PBEsol ΔSCF on r²SCAN geometries gives a substitutional selenium impurity at the sulfur site adjacent to a substitutional chlorine impurity at the sulfur site in molybdenite (MoS2) (space group P6_3/mmc) (2H polytype, at the measured lattice, charge +1, atom: Se with 3 Mo at 2.52 Å and 6 S at 3.18 Å, part of the defect) (remark: such values missed their lab check, which had only other elements) a core-level Se 3d binding-energy shift (relative to Se on S's site at charge 0) of 0.44 eV.